Simulation summary

crystal  case  theory  remark  result
substitutional Ag on the Ru site at the Σ3 (112)[1-10] symmetric tilt grain boundary of CsCl-type RuAl  area per solute atom of 0.87 nm²  DFT-r2SCAN  not checked against measurements; the host has moments that may be an artifact  ΔW_sep per solute atom (Rice-Wang), solute at the most stable site of either fracture surface, negative for embrittlement -1.38 eV; ΔW_sep per unit area with the solute on its preferred fracture surface, at the most stable site -0.25 J m⁻²; E_seg^FS (substitutional in bulk RuAl → lowest-energy site on either fracture surface, negative = bound) -1.39 eV
aluminum impurity at the CSL Σ7 (21-30)[0001] symmetric tilt boundary in close-packed hexagonal ruthenium  area per solute atom of 0.61 nm²  RPBE  only its sign in r2SCAN was checked against measurements; the host has moments that may be an artifact  ΔW_sep per solute atom (Rice-Wang), solute at the most stable site of either fracture surface, negative for embrittlement -0.62 eV